First-principles data

We ran LDA+SOC on As4 Bi3 Ga4 In4 Sb1 (No. 160) (remark: doubtful: it includes the strain energy of another functional's geometry) and found that its mixing energy relative to InGaAsBi and InGaAsSb in the R3m structure is 2.513 meV atom⁻¹.